* ScSbSe3 (P21/m), -2% uniaxial strain along [100]: rVV10 strain energy 2.314 meV atom⁻¹, longitudinal stress in uniaxial tension (+) or compression (−) -1.371 GPa
* W2MoS5Te (Cm): r2SCAN+D3(BJ) hole conductivity effective mass (directional harmonic mean) 0.837 m0
* Hg4S3Se (I4/mmm), at the lattice parameters of Cd4S3Se: r²SCAN frequency of the lowest Γ-point optical mode (negative values denote imaginary frequencies) 41.61 1/cm
* TiRhCu2Al8 (P422): optB88-vdW ΔE_f -0.27 eV per atom